Computed values

## hcp Tc (P63/mmc)
PBE results
density of states within about 0.2 eV of the Fermi level: 1.013 states/eV per atom
shear modulus (Hill average): 141.4 GPa
Young's modulus (Hill average): 366.9 GPa
elastic constant C11: 489.8 GPa
elastic constant C12: 224.0 GPa
elastic constant C13: 187.7 GPa
lab value: shear modulus 124 GPa (hcp, polycrystal, 78 K), Young's modulus 322 GPa (hcp)

## Cu (Fm-3m)
PBE results
density of states within about 0.2 eV of the Fermi level: 0.307 states/eV per atom
mean Fermi velocity: 10.77 10⁵ m/s
shear modulus (Hill average): 52.28 GPa
Young's modulus (Hill average): 139.4 GPa
elastic constant C11: 175.2 GPa
elastic constant C12: 121.0 GPa
lab value: shear modulus 44 GPa (approximate), Young's modulus 125 GPa (fcc, 298 K), C11 168.4 GPa (fcc), C12 121.4 GPa (fcc)